Calculated properties

Pb2SeTe [Cm] | HSE06+BSE | median energy of the optical transitions: 2.586 eV
NaCl-type magnesium telluride, uniaxial [001] strain of -0.5% | HSE06+BSE | median energy of the optical transitions: 4.279 eV
wurtzite GaAs [P63mc], +3.6% shear strain between [0001] and [1-100] | HSE06+BSE | median energy of the optical transitions: 3.766 eV
W₂AlInO₈ [Cm] | optB88-vdW | median energy of the optical transitions: 5.030 eV